Within r²SCAN+rVV10, the reaction Pd* + 2 Cl* + C2H6(g) → Pd vacancy + PdCl(C2H5)(g) + HCl(g) at a top Pd atom (originally bonded to 4 Cl) on α-phase PdCl2(110) (1.55 nm² cell) (remark: this method missed its lab check on which materials etch) is found to have a ΔE_rxn per atom removed (overall reaction) of 5.21 eV.
Within DFT-PBEsol, Fe_2/β-Si3N4(10-10) with surface NH2 and NH densities of 4.5 and 4.5 nm⁻², respectively (lowest form found, unreacted with the surface) (remark: the same calculation in r2SCAN+rVV10 missed its lab check; may include a change of the surface itself; rests on an intact structure that is metastable against reacting with the surface; the flat form isn't level) is found to have an energy released per atom when isolated adatoms aggregate into the cluster (positive if exothermic) of 1.18 eV and an energy to remove one atom from the cluster as an isolated adatom of 2.36 eV.
the reaction CH3OH* + Br* → CH3O* + HBr* on Mo(321) precovered with 6.3 Br per nm² (1.11 nm² cell) was studied in harmonic transition-state theory on rev-vdW-DF2 (remark: this method missed its lab check on clean surfaces' barriers), where its log₁₀(k1/s⁻¹), forward step, per site with θ = 1 for each adsorbed reactant, T = 200 °C equals 5.2, its log₁₀(k1/s⁻¹), forward step, per site with θ = 1 for each adsorbed reactant, T = 300 °C equals 6.5, its log₁₀(k1/s⁻¹), forward step, per site with θ = 1 for each adsorbed reactant, T = 400 °C equals 7.4 and its log10(k_rev/s⁻¹) at 300 °C, per site at unit coverages equals 9.7.
Zn_Ti in anatase O2Ti (net spin 1 μB at charge -1 and 0 μB at charge -2) was studied in DD-r²SCAN (remark: one charge is never the lowest (negative U); from an extrapolated curve; such barriers missed their lab check, and real ones can be far lower), where its Eb (Marcus), electron capture, q = -1 equals 0.29 eV.